First-principles data

Rb2Li14Pd3O14 (space group Immm) / r²SCAN / NN Li–O separation 1.86 Å / NN Pd–O separation 2.02 Å / NN Rb–O separation 2.91 Å
ScCrPd6 (space group P4/mmm) / r²SCAN / elastic tensor component C11 200 GPa / elastic tensor component C12 145 GPa / elastic tensor component C13 139 GPa / elastic tensor component C33 203 GPa / elastic tensor component C44 87.5 GPa / elastic tensor component C66 93.8 GPa
AuBe5-type ZrNi5 / r²SCAN / elastic tensor component C11 313 GPa / elastic tensor component C12 139 GPa / elastic tensor component C44 106 GPa
Ca2LaSnN (space group P4/mmm) / r²SCAN / bulk modulus 66 GPa
Ba3Ag4Au2 (space group C2/m) / r²SCAN / elastic tensor component C44 17.8 GPa / elastic tensor component C55 17.0 GPa / elastic tensor component C66 18.0 GPa / elastic tensor component C15 -8.3 GPa / elastic tensor component C25 -9.9 GPa / elastic tensor component C35 -8.5 GPa
Ca3GaSn3 (space group C2/m) / r²SCAN / NN Ga–Sn separation 2.78 Å / nearest-neighbour Sn–Sn distance 2.92 Å / NN Ca–Sn separation 3.18 Å
RuInSn2 (space group Cmcm) / r²SCAN / λ at the reflectance dip 650 nm / R_min at the reflectivity dip 49 %
YNiP (space group P6_3/mmc) / r²SCAN / reflectance at 450 nm 31 % / reflectance at 550 nm 37 % / reflectance at 633 nm 54 % / reflectance at 650 nm 55 %
Ba4Gd2Cd3S10 (space group Cmc21), 155Gd Mössbauer spectrum / r2SCAN+rVV10 / ⟨δ⟩ relative to the SmPd3 source 0.50 mm/s
RbSn2VBr8 (space group P-1) / HSE06 / largest sphere-integrated V moment magnitude 1.84 μ_B
Ca3Fe4V6O24 (space group P-1) / r2SCAN+U shifted to the HSE06 gap / long-wavelength limit of the optical refractive index n_∞ 2.07 / ion-clamped dielectric constant 4.29 / refractive index at 589 nm 2.16 / long-wavelength birefringence 0.056 / optical birefringence at 589 nm 0.061 / Abbe number V_d 17
Ba2Au5Zn5 (space group Pmmm) / r²SCAN / bare conduction-electron plasma energy E_p 5.13 eV / minimum principal-axis bare plasma energy ħω_p,min 3.83 eV / lowest plasmon excitation energy 7.48 eV / plasmonic quality factor −ε_1/ε_2 at 633 nm 1.2 / solar absorptivity of the opaque material 26 % / VLT (10 nm film) 36 %